Compound	Case	Functional	Remark	Quadrupole coupling C_Q of ⁶⁷Zn [MHz]
amorphous phase of InGaZnO$_{4}$ (3 K/ps quench)	Zn atom (bonded to 4 O at 1.88 to 2.10 Å), defect-free, melt-quenched sample 4	r2SCAN with semicore states	such values missed their lab check; a learned potential made the glass	34.6